DFT results

r2SCAN+rVV10 gives Ba2MgAl2As4 (space group C2/m) a mean electron mass of 0.32 m_e.